Calculated properties

* InGaZnO$_4$ quenched into the amorphous state at 270 K ps⁻¹, metal with a share of the trapped electrons at an O vacancy holding one H (charge -1; with two electrons trapped on metals): LAK ΔSCF on r²SCAN geometries (remark: not checked against measurements; a learned potential made the glass; without the cell's charged background, about 0.2 eV higher per unit of positive charge; most sites may ionize in a larger cell; some sites aren't minima in HSE06; most sites include a lasting rearrangement of the glass; most sites are probably less stable than at charge +1) core-level In 3d binding-energy shift (relative to its element's mean in the defect-free film, mean over 28 sites where that is In) -0.37 eV, core-level In 3d binding-energy shift (relative to its element's mean in the defect-free film, lowest of 28 sites where that is In) -1.00 eV, core-level In 3d binding-energy shift (relative to its element's mean in the defect-free film, highest of 28 sites where that is In) 0.41 eV, core-level In 3d binding-energy shift (relative to its element's mean in the defect-free film, mean over the 10 sites where it's bonded to 3 O) -0.34 eV, core-level In 3d binding-energy shift (relative to its element's mean in the defect-free film, mean over the 9 sites where it's bonded to 4 O) -0.42 eV, core-level In 3d binding-energy shift (relative to its element's mean in the defect-free film, mean over the 7 sites where it's bonded to 5 O) -0.48 eV
* In$_2$O$_3$ (amorphous), nearest metal to an H on metal at an O vacancy holding two H (charge +2): HSE06 ΔSCF on r²SCAN geometries (remark: not checked against measurements; a learned potential made the glass; without the cell's charged background, about 0.2 eV higher per unit of positive charge) core-level In 3d binding-energy shift (relative to its element's mean in the defect-free film, mean over 7 sites where that is In) 0.37 eV, core-level In 3d binding-energy shift (relative to its element's mean in the defect-free film, lowest of 7 sites where that is In) 0.06 eV, core-level In 3d binding-energy shift (relative to its element's mean in the defect-free film, highest of 7 sites where that is In) 0.71 eV
* In-Zn-O in the amorphous phase (In:Zn at. ratio 1:1), In atom (neighbours O at 2.13, 2.14, 2.15, 2.15, 2.27 and 2.51 Å; nearest metal In at 3.24 Å; 2.68 Å from the defect) at interstitial H (charge +1; as a hydroxyl; nearest metals In at 2.6 Å, In at 2.7 Å, In at 2.7 Å, In at 2.8 Å and In at 2.9 Å): r²SCAN ΔSCF (remark: not checked against measurements; a learned potential made the glass; without the cell's charged background, about 0.2 eV higher per unit of positive charge) core-level In 3d binding-energy shift (relative to its element's mean in the defect-free film) 0.45 eV
* amorphous In-Ga-Zn oxide (In:Ga:Zn = 5:1:6), In atom (with a share of the trapped electrons; neighbours O at 2.08, 2.11 and 2.18 Å; nearest metal In at 2.96 Å; 1.5 Å from the defect) at an O vacancy (charge 0; the missing O was bonded to 3 In; nearest metals In at 1.5 Å, In at 2.2 Å, In at 2.6 Å, In at 3.5 Å and Zn at 3.5 Å): r²SCAN ΔSCF (remark: not checked against measurements; a learned potential made the glass; includes a lasting rearrangement of the glass) core-level In 3d binding-energy shift (relative to its element's mean in the defect-free film) -0.21 eV